Simulation summary

| crystal | symmetry | case | theory | substitution energy [eV] |
|---|---|---|---|---|
| tetragonal Al$_{2}$Cu$_{2}$NiIrTi$_{2}$ | P$\bar{4}$m2, tetragonal | substitutional cadmium impurity at the copper site (site 1 of 2), 1-in-8 replacement | DFT-PBEsol | 1.26 |